Simulation summary

Sr₂In₃Ga [#8] | r²SCAN | bulk modulus: 41 GPa
YbBr₂ [#58] | r2SCAN+rVV10 | bulk modulus: 27 GPa
YNi₄Au [#216] | r²SCAN | bulk modulus: 160 GPa
SrLaIr4Ge4 [P4/mmm] | r²SCAN | bulk modulus: 122 GPa
Y₂GeCl₂ [#164] | r2SCAN+rVV10 | bulk modulus: 32 GPa
rock-salt RbBr [#225] | r2SCAN+rVV10 | bulk modulus: 16 GPa; vs experiment: bulk modulus 13 GPa (polycrystal, 298 K)
SnGeO₃ [#148] | r2SCAN+rVV10 | bulk modulus: 48 GPa
AgAlSe₂ [#156] | r²SCAN | bulk modulus: 70 GPa
Ba₃Sr₂Pd [#71] | r²SCAN | bulk modulus: 12 GPa
Sc₄Pt₅In [#123] | r²SCAN | bulk modulus: 148 GPa
Sr₂Zn₂O₂SeS [#156] | r²SCAN | bulk modulus: 66 GPa
La₄Ni₃Cu [#25] | r²SCAN | bulk modulus: 53 GPa
BaRhSn [#12] | r²SCAN | bulk modulus: 34 GPa
ScTiCu₄Sn₂ [#123] | r²SCAN | bulk modulus: 117 GPa
NbPd₇Sb₂ [#139] | r²SCAN | bulk modulus: 151 GPa
AgAlSiTe₄ [#82] | r2SCAN+rVV10 | bulk modulus: 35 GPa
Lu₂MgS₄ [#227] | r²SCAN | bulk modulus: 70 GPa
ZrTi₂O [#65] | r²SCAN | bulk modulus: 152 GPa
La₆CO₅ [#12] | r²SCAN | bulk modulus: 126 GPa
Tl₃TaSeS₃ [#160] | r2SCAN+rVV10 | bulk modulus: 27 GPa
Ta₇Mo [#65] | r²SCAN | bulk modulus: 210 GPa
CaMg₆In₂ [#123] | r²SCAN | bulk modulus: 40 GPa
ZnIn₂Se₂S₂ [#5] | r2SCAN+rVV10 | bulk modulus: 40 GPa
VMo₂Si₆ [#21] | r²SCAN | bulk modulus: 204 GPa